{"formula": "Mg/BAs(001)", "xc": "r2SCAN with HSE06 band edges", "remark": "this method failed a lab check: a barrier's change between two contacts on one III–V crystal; this method failed a lab check: a barrier's change between two nitrides or other such compounds on Si or Ge", "electron barrier [eV]": 1.43, "hole barrier [eV]": 0.333}
{"formula": "1L GaSe/Cd(0001)", "xc": "r2SCAN+rVV10 with HSE06 band edges", "remark": "this method failed a lab check: a barrier's change between two contacts, against spectra", "electron barrier [eV]": 0.504, "hole barrier [eV]": 2.48}
{"formula": "Fm-3m TiN(100) on R-3 CaMgC2O6(21-34)", "xc": "r2SCAN+rVV10 with HSE06 band edges", "remark": "this method failed a lab check: a barrier's change between two metals on one substrate", "electron barrier [eV]": 1.70, "hole barrier [eV]": 5.50}
{"formula": "cubic Ag(110)/orthorhombic TlF(001) interface, fit 3", "xc": "r2SCAN+rVV10 with HSE06 band edges", "remark": "this method failed a lab check: a barrier's change between two metals on one substrate", "electron barrier [eV]": 0.881, "hole barrier [eV]": 2.61}
{"formula": "1L HfS2/TaN(100)", "xc": "r2SCAN+rVV10 with HSE06 band edges", "remark": "this method failed a lab check: a barrier's change between two contacts, against spectra", "electron barrier [eV]": 0.264, "hole barrier [eV]": 1.79}
{"formula": "Pm-3m MgPd(110) on R3c BiAlO3(11-20)", "xc": "r2SCAN+rVV10 with HSE06 band edges", "remark": "this method failed a lab check: a barrier's change between two metals on one substrate", "electron barrier [eV]": 0.688, "hole barrier [eV]": 2.99}
{"formula": "Pm-3m TbZn(110) on P63/mmc LiNbO2(0001), fit 2", "xc": "r2SCAN+rVV10 with HSE06 band edges", "remark": "this method failed a lab check: a barrier's change between two metals on one substrate; 4f levels left out", "electron barrier [eV]": 0.854, "hole barrier [eV]": 1.50}
{"formula": "Lu5Si3/Si(001)", "xc": "r2SCAN with HSE06 band edges", "electron barrier [eV]": 0.227, "hole barrier [eV]": 0.892}
{"formula": "cubic Al(111)/rhombohedral CdCl2(0001) interface", "xc": "r2SCAN+rVV10 with HSE06 band edges", "remark": "this method failed a lab check: a barrier's change between two metals on one substrate", "electron barrier [eV]": 0.193, "hole barrier [eV]": 4.67}
{"formula": "monoclinic NbAs2(20-1)/cubic CdTe(100) interface, fit 2", "xc": "r2SCAN+rVV10 with HSE06 band edges", "remark": "this method failed a lab check: a barrier's change between two metals on one substrate", "electron barrier [eV]": 1.09, "hole barrier [eV]": 0.201}
{"formula": "cubic RuAl(100)/cubic GaP(100) interface, fit 2", "xc": "r2SCAN+rVV10 with HSE06 band edges", "remark": "this method failed a lab check: a barrier's change between two metals on one substrate", "electron barrier [eV]": 1.08, "hole barrier [eV]": 1.13}
{"formula": "1L GaTe/HfSiS", "xc": "r2SCAN+rVV10 with HSE06 band edges", "remark": "this method failed a lab check: a barrier's change between two contacts, against spectra", "electron barrier [eV]": 1.11, "hole barrier [eV]": 1.01}
{"formula": "trigonal Ag2F(10-10)/trigonal Si3N4(10-10) interface", "xc": "r2SCAN+rVV10 with HSE06 band edges", "remark": "this method failed a lab check: a barrier's change between two metals on one substrate", "electron barrier [eV]": 4.46, "hole barrier [eV]": 1.69}
{"formula": "Hf2Si/SiGe(110)", "xc": "r2SCAN with HSE06 band edges", "electron barrier [eV]": 0.562, "hole barrier [eV]": 0.472}
{"formula": "tetragonal Sn(100)/cubic AlSb(110) interface", "xc": "r2SCAN+rVV10 with HSE06 band edges", "remark": "this method failed a lab check: a barrier's change between two metals on one substrate", "electron barrier [eV]": 1.14, "hole barrier [eV]": 0.416}
{"formula": "tetragonal CoPt(100)/cubic CoSb3(110) interface", "xc": "r2SCAN+rVV10 with HSE06 band edges", "remark": "this method failed a lab check: a barrier's change between two metals on one substrate", "electron barrier [eV]": 0.543, "hole barrier [eV]": 0.251}
{"formula": "Ru(0001) on ZnTiO3(0001) (ilmenite structure)", "xc": "r2SCAN+rVV10 with HSE06 band edges", "electron barrier [eV]": 1.52}
{"formula": "Dy/GaP(001)", "xc": "r2SCAN with HSE06 band edges", "remark": "this method failed a lab check: a barrier's change between two contacts on one III–V crystal; this method failed a lab check: a barrier's change between two nitrides or other such compounds on Si or Ge; 4f levels left out", "electron barrier [eV]": 1.04, "hole barrier [eV]": 1.19}
{"formula": "tetragonal Ti5Se4(100)/hexagonal AlN(10-10) interface, fit 2", "xc": "r2SCAN+rVV10 with HSE06 band edges", "remark": "this method failed a lab check: a barrier's change between two metals on one substrate", "electron barrier [eV]": 2.68, "hole barrier [eV]": 2.97}
{"formula": "Au(001) on PbF2(111) (fluorite structure)", "xc": "r2SCAN+rVV10 with HSE06 band edges", "electron barrier [eV]": 2.84}
{"formula": "Bi/Si(001)", "xc": "r2SCAN with HSE06 band edges", "electron barrier [eV]": 0.581, "hole barrier [eV]": 0.538}
{"formula": "Pd/Ge(110)", "xc": "r2SCAN with HSE06 band edges", "electron barrier [eV]": 0.693, "hole barrier [eV]": -0.0406, "experimental value": "Pd on Ge: Schottky barrier for electrons 0.529 eV (single crystal, (111) face, 298 K, mean of many contacts, n-type Sb-doped 2.5e15 cm-3, effective barrier, I-V)"}
{"formula": "monolayer ZrS2 on Pt(111)", "xc": "r2SCAN+rVV10 with HSE06 band edges", "remark": "this method failed a lab check: a barrier's change between two contacts, against spectra", "electron barrier [eV]": 0.758, "hole barrier [eV]": 1.23}
{"formula": "cubic TmTl(100)/hexagonal YSF(10-10) interface", "xc": "r2SCAN+rVV10 with HSE06 band edges", "remark": "this method failed a lab check: a barrier's change between two metals on one substrate; 4f levels left out", "electron barrier [eV]": 0.0795, "hole barrier [eV]": 3.45}
{"formula": "Fm-3m Au(111) on P63/mmc MnTe(10-10), fit 2", "xc": "r2SCAN+rVV10 with HSE06 band edges", "remark": "this method failed a lab check: a barrier's change between two metals on one substrate", "electron barrier [eV]": 0.890, "hole barrier [eV]": 0.175}
{"formula": "cubic ZrN(100)/hexagonal MoSe2(0001) interface", "xc": "r2SCAN+rVV10 with HSE06 band edges", "remark": "this method failed a lab check: a barrier's change between two metals on one substrate", "electron barrier [eV]": 0.367, "hole barrier [eV]": 1.03}
{"formula": "cubic LuMg(100)/tetragonal ZnGeAs2(100) interface", "xc": "r2SCAN+rVV10 with HSE06 band edges", "remark": "this method failed a lab check: a barrier's change between two metals on one substrate", "electron barrier [eV]": 0.943, "hole barrier [eV]": 0.0784}
{"formula": "Rh(001) on top of Pb-terminated PbTiO3(100)", "xc": "r2SCAN+rVV10 with HSE06 band edges", "electron barrier [eV]": 1.45}
{"formula": "Sc0.7Sn0.3O1.65/4H-SiC interface", "xc": "r2SCAN with hybrid band edges", "remark": "a learned potential made the glass; this method failed a lab check: barrier for electrons", "electron barrier [eV]": -0.253}
{"formula": "HfN/Ga2AsP(001)", "xc": "r2SCAN with HSE06 band edges", "remark": "this method failed a lab check: a barrier's change between two contacts on one III–V crystal; this method failed a lab check: a barrier's change between two nitrides or other such compounds on Si or Ge", "electron barrier [eV]": 1.16, "hole barrier [eV]": 0.649}
{"formula": "cubic Ag(100)/orthorhombic BeO2H2(011) interface, fit 3", "xc": "r2SCAN+rVV10 with HSE06 band edges", "remark": "this method failed a lab check: a barrier's change between two metals on one substrate", "electron barrier [eV]": 2.72, "hole barrier [eV]": 4.89}
{"formula": "Co(0001) on top of ZnAl2O4(001)", "xc": "r2SCAN+rVV10 with HSE06 band edges", "electron barrier [eV]": 2.56}